compound  space group  case  theory  remark  highest spin moment of any atom [μ_B]
monoclinic AgBr$_3$Mn  No. 12  -  mTASK  -  4.666
Zn3Mo2O9  P21/m  Re substituting for Zn (site 3 of 3), 1 in 6  GGA-PBEsol  doubtful: two programs disagree under PBEsol  0.489